Simulation summary

Mg₃Sr₃As₄P₂ (P-62m, No. 189) | PBEsol (remark: doubtful) | DOS within ~0.4 eV of E_F 0.242 states/eV per atom